compound & system & functional & remark & core-level W 4f7/2 binding energy (from the Fermi level, calibrated to one measured line) [eV] & core-level W 4f7/2 binding-energy shift (relative to the substrate's own line) [eV] \\
\hline
bare W(110) slab & surface W atom (bonded to 10 W, and to 2 C of the adsorbate; 0.1 Å above the adsorbate-free surface's top heavy atom; one of 2 alike) beside the adsorbed product of the step RuCp2 → Ru(C5H5)* + C5H5*, surface coverage 0.88 nm⁻² & RPBE ΔSCF on r²SCAN+rVV10 geometries & its lab check passed, but had no case like this; the product may have lower forms & 31.29 & -0.10 \\